1. Ba2GeO4 in I4/mmm: G0W0+BSE binding energy of the lowest direct exciton 0.555 eV, energy of the lowest bright exciton 4.074 eV, refractive index at 589 nm with excitons 2.115; vs measured: Ba2GeO4 (orthorhombic, Pnma): refractive index 1.87 (at 589 nm, greatest principal value)
2. HfZrBr8 in P2: HSE06+BSE binding energy of the lowest direct exciton 1.753 eV, energy of the lowest bright exciton 3.122 eV
3. CaMgSeS in Amm2, uniaxial strain ∥ [010]: -2.4%: HSE06+BSE binding energy of the lowest direct exciton 0.433 eV, refractive index at 589 nm with excitons 2.454
4. Cs$_2$H$_2$S in I4/mmm: HSE06+BSE binding energy of the lowest direct exciton 0.720 eV, energy of the lowest bright exciton 2.996 eV, refractive index at 589 nm with excitons 2.166
5. SbTaO$_4$ in Pnc2: HSE06+BSE binding energy of the lowest direct exciton 0.450 eV, energy of the lowest bright exciton 3.624 eV, refractive index at 589 nm with excitons 2.673; vs measured: SbTaO4 (stibiotantalite, Pna21): refractive index 2.4 (single crystal, at 589 nm, middle principal value)
6. CsRbHCl in R3m: G0W0+BSE binding energy of the lowest direct exciton 1.243 eV, energy of the lowest bright exciton 4.519 eV, refractive index at 589 nm with excitons 1.711
7. PNO in I2$_1$2$_1$2$_1$, +1.6% [100] uniaxial strain, lateral dimensions fixed: HSE06+BSE binding energy of the lowest direct exciton 0.935 eV, energy of the lowest bright exciton 6.265 eV, refractive index at 589 nm with excitons 1.848
8. CsGeSbI$_6$ in P312: HSE06+BSE binding energy of the lowest direct exciton 0.792 eV, energy of the lowest bright exciton 2.426 eV
9. ZrGe$_2$O$_6$ in P$\bar{3}$1m: HSE06+BSE binding energy of the lowest direct exciton 0.751 eV, energy of the lowest bright exciton 4.799 eV, refractive index at 589 nm with excitons 2.044
10. SrThCl$_6$ in R$\bar{3}$: HSE06+BSE (remark: doubtful) binding energy of the lowest direct exciton 1.998 eV, energy of the lowest bright exciton 4.740 eV, refractive index at 589 nm with excitons 1.810
11. SiO$_2$ in C2: G0W0+BSE binding energy of the lowest direct exciton 1.350 eV, refractive index at 589 nm with excitons 1.466; vs measured: SiO2 (amorphous, fused quartz): refractive index 1.47 (approximate); SiO2 (α-quartz, P3121): exciton binding energy 0.6 eV (single crystal, approximate, absorption edge minus first exciton peak)
12. NaHClBr in Cm, (100)-plane biaxial strain: -0.75%: HSE06+BSE binding energy of the lowest direct exciton 0.986 eV, energy of the lowest bright exciton 4.758 eV, refractive index at 589 nm with excitons 1.844
13. Ca3WO6 in C2/m, +3% uniaxial strain along [100]: HSE06+BSE binding energy of the lowest direct exciton 1.171 eV, energy of the lowest bright exciton 3.967 eV, refractive index at 589 nm with excitons 2.174
14. Cs2TaSCl5 in I4mm: HSE06+BSE binding energy of the lowest direct exciton 2.061 eV, energy of the lowest bright exciton 2.352 eV
15. MgCN2 in R-3m, +2% uniaxial strain along [0001]: HSE06+BSE binding energy of the lowest direct exciton 1.759 eV, energy of the lowest bright exciton 5.412 eV, refractive index at 589 nm with excitons 1.923
16. InPS4 in I222: G0W0+BSE binding energy of the lowest direct exciton 0.790 eV, refractive index at 589 nm with excitons 2.295; vs measured: InPS4 (I-4): refractive index 2.3963 (at 546 nm, in the basal plane)